When Hg$_2$STe (space group P4/mmm) (on the lattice of In2TeS) is calculated with DFT-PBE, the mean distance to the nearest neighbour is 3.113 Å and the mean distance from the Hg site to its 13 nearest neighbours is 3.335 Å.
We ran HSE03 on rutile O$_2$Ti (space group P4$_2$/mnm) (+2.4% biaxial strain in the (001) plane, other dimensions held) and found that its calculated smallest direct gap is 3.085 eV. Experimentally, unstrained O2Ti (rutile, P42/mnm) has a smallest direct gap of 3.2 eV.